r2SCAN+rVV10 predicts that orthorhombic Rb₂HfSe₃ (Cmcm) has a formation energy from the elements of -1.57 eV atom⁻¹.
PBEsol gives tetragonal Sc₅Te₄ (I4/m) a magnetic moment of 0.00 μ_B/atom.
r2SCAN, from the Fermi surface gives tetragonal TaNi₃Pt₄ (I4/mmm) a mean plasma energy ħω_p of 2.84 eV.
r2SCAN+rVV10 gives monoclinic barium iridate (C2/c) a theoretical density of 9.28 g/cc, an energy above the convex hull of competing phases of 27 meV atom⁻¹, an energy of cohesion of 5.52 eV atom⁻¹ and a D(E_F) of 0.40 per eV per atom. Measurements on BaIrO3 (C2/c) find a density of 9.17 g/cm³ (6H, crystallographic density).
HSE06 predicts that cubic Zn₄Te₃Se (P4̄3m) has a calculated direct gap E_g^dir of 2.09 eV.
r2SCAN predicts that Zr4SnSi7 (P-1) has an incompressibility of 121 GPa.
HSE06+TS (on r2SCAN+D3's structures) gives Ga4Se3S (P-6m2) (scheme: MBD-FI, parts: layers) a HSE06 exfoliation energy E_exf with TS dispersion correction of 20.2 meV/Å².
DD-r2SCANH predicts that monoclinic neodymium niobate (remark: 4f levels left out) has a calculated E_gap of 6.19 eV.
r2SCAN+rVV10 gives hexagonal CaMgNi₃B (P6/mmm) a theoretical density of 5.10 g/cc, an energy above the convex hull of competing phases of -6 meV atom⁻¹, an energy of cohesion of 4.48 eV atom⁻¹ and a D(E_F) of 0.40 per eV per atom.
r2SCAN gives the (101̄0) surface plane of hexagonal Y₃Pt₅ (P6̄2m) a work function of 3.83 eV.
r2SCAN gives orthorhombic DyIrGe (Pnma) an incompressibility of 148 GPa.
HSE06 predicts that wolframite indium tantalate has a calculated direct gap E_g^dir of 5.55 eV.
HSE06 predicts that rhombohedral Tl₆PbI₈ (R3̄) has a calculated E_gap of 3.22 eV.
r2SCAN+rVV10 gives the (112̄2) surface plane of hexagonal Y₅Ge₃N (P6₃/mcm) a work function of 3.31 eV.
RPBE predicts that the (001) surface plane of orthorhombic CsZnTl₄ (Immm) has a work function of 2.44 eV.
HSE06 gives ZnPt7(SO4)8 (P-1) a formation energy from the elements of -1.02 eV atom⁻¹.
r2SCAN gives tetragonal ZrTaRu₂ (P4/mmm) an average volume per atom of 16.5 Å³ per atom.
r2SCAN+U predicts that Y2CrSbO7 (Imma) has a formation energy from the elements of -2.97 eV atom⁻¹.
r2SCAN predicts that triclinic Ag₂InGaSeS₃ (P1) has a theoretical density of 5.01 g/cc, an energy above the convex hull of competing phases of 9 meV atom⁻¹ and an energy of cohesion of 3.37 eV atom⁻¹.
r2SCAN+rVV10 predicts that tetragonal Hg₃BeTe₄ (I4̄2m) has a shallow-donor binding energy in the hydrogenic effective-mass approximation of 1.7 meV, a hydrogenic donor radius of 226.8 Å and an effective static dielectric constant seen by a point charge of 19.2.
r2SCAN+D4 gives Ge3Te4 (R-3m) a formation energy from the elements of -0.02 eV atom⁻¹.
the study of adsorption in HSE06 (starting from r2SCAN's structures) predicts that the (112̄0) surface plane of rhombohedral ZnInAsSe (R3m) has a H adsorption energy (HSE06) of 0.57 eV.
r2SCAN gives monoclinic Ba₁₅ZnO₄F₂₄ (Cm) a calculated E_gap of 3.83 eV.
r2SCAN+rVV10 predicts that the (110) surface plane of cubic Sc₆Os₇Al₁₆ (Fm3̄m) has a surface energy σ of 2.07 J/m2.